Computed values

## V2H (divanadium hydride) [C222, #21], biaxial ε_∥ = -2.4%, (100) plane
DFT (PBEsol) results
electronic DOS in a window of about ±0.2 eV centered on the Fermi energy: 0.649 states/eV per atom
average band velocity magnitude at E_F: 3.308 10⁵ m/s

## Co2PtPd [I4/mmm]
DFT (PBE) results
electronic DOS in a window of about ±0.2 eV centered on the Fermi energy: 1.216 states/eV per atom
average band velocity magnitude at E_F: 2.986 10⁵ m/s
spin polarization P close to the Fermi level: -70.94 %
largest single-site spin moment (m_max): 1.908 Bohr magnetons
ħω_p (directional average): 6.177 eV
Drude plasma frequency for light polarized in the basal plane: 6.236 eV

## BaCuRuAs2 [I-4m2, #119], biaxial ε_∥ = +1.5%, (001) plane
WC results
electronic DOS in a window of about ±0.2 eV centered on the Fermi energy: 0.699 states/eV per atom

## Nb6PtAu [Pm-3, #200], biaxial ε_∥ = -1.6%, (001) plane
r2SCAN meta-GGA results
electronic DOS in a window of about ±0.2 eV centered on the Fermi energy: 1.133 states/eV per atom
elastic strain energy: 13.46 meV atom⁻¹
mean biaxial stress (tension positive): -7.585 GPa